Simulation summary

Compound; Symmetry; System; Method; Result
W3MoTe8; Pm; -; PBE+D3(BJ); "a-axis length 6.275 Å; b lattice parameter 3.480 Å; unit-cell edge length c 13.40 Å; volumetric mass density 9.465 g/cc; nearest-neighbor distance averaged over all atoms 2.736 Å; conventional unit cell angle β 90.22 deg"
ZrW2MoN4; P3m1; +3% uniaxial strain along [11-20]; DFT (r2SCAN); "a-axis length 2.897 Å; unit-cell edge length c 11.58 Å; volumetric mass density 11.83 g/cc; nearest-neighbor distance averaged over all atoms 2.185 Å; smallest first-neighbour distance of tungsten 2.166 Å; distance from tungsten to the furthest atom in its first coordination sphere 2.219 Å"
CoCuAl2; P4/mmm; P = 8 GPa; DFT (PBE); "a-axis length 2.850 Å; unit-cell edge length c 5.851 Å; volumetric mass density 6.166 g/cc; nearest-neighbor distance averaged over all atoms 2.466 Å; smallest first-neighbour distance of cobalt 2.441 Å; distance from cobalt to the furthest atom in its first coordination sphere 2.441 Å"
Ga4Se3S; P3m1; biaxial ε∥ = +2%, (0001) plane; PBE+D3(BJ); "a-axis length 3.812 Å; unit-cell edge length c 15.53 Å; volumetric mass density 4.656 g/cc; nearest-neighbor distance averaged over all atoms 2.458 Å; smallest first-neighbour distance of gallium 2.416 Å; distance from gallium to the furthest atom in its first coordination sphere 2.493 Å"